DFT results

Formula & Functional & Energy barrier for the surface reaction from the adsorbed initial state [eV] & Transition-state level on the energy profile, with the gas-phase reactant as zero [eV] \\
\hline
the reaction AlBr* → Al* + Br* on Mo(321) & RPBE//rev-vdW-DF2 & 0.08 & -3.09 \\